DFT results

Compound & Symmetry & System & Functional & Remark & Result \\
\hline
tetragonal Co$_{2}$TiGe & I4/mmm, tetragonal & - & r²SCAN & - & lattice constant a 4.105 Å; lattice constant c 5.801 Å; density 8.099 g/cm³; mean distance to the nearest neighbour 2.513 Å; mean distance from Ti to its 8 nearest neighbours 2.513 Å \\
MgPbSe2 & P-3m1 & - & HSE06 & - & calculated smallest direct gap 1.372 eV; hole mass (harmonic mean over directions) 0.273 m_e \\
α-PbO2-type GeO$_{2}$ & - & (001) in-plane biaxial strain of -1.5% & GGA-PBEsol & - & energy relative to the unstrained cell 5.908 meV/atom; mean in-plane stress, positive in tension -7.012 GPa \\
ThCr2Si2-type Rh$_{2}$BaAs$_{2}$ & - & - & r²SCAN & - & volume 21.4 Å³/atom \\
cubic InZn$_{2}$Ca & Fm$\bar{3}$m, cubic & - & HSE06 & - & density of states within about 0.2 eV of the Fermi level 0.320 states/eV per atom \\
tetragonal Al$_{4}$In$_{2}$Ag$_{5}$LiSe$_{12}$ & I$\bar{4}$, tetragonal & - & MACE-MPA-0 (machine-learned potential) & - & shear modulus (Hill average) 14.47 GPa; Young's modulus (Hill average) 39.10 GPa; elastic constant C11 59.07 GPa; elastic constant C12 37.48 GPa; elastic constant C13 38.31 GPa; elastic constant C33 50.06 GPa \\
tetragonal W$_{3}$Nb$_{2}$Mo & P4/mmm, tetragonal & - & optB88-vdW & - & volume 16.6 Å³/atom \\
tetragonal AlMgBa & I4/mmm, tetragonal & uniaxially strained by +1% along [110] & r²SCAN & without LO-TO splitting & highest zone-center phonon 290 cm-1 \\